First-principles data

compound & symmetry & method & remark & formation energy [eV/atom] \\
\hline
Pd$_4$Au$_3$Sn$_2$ & C2/m & HSE & doubtful: it includes the strain energy of another functional's geometry & -0.45 \\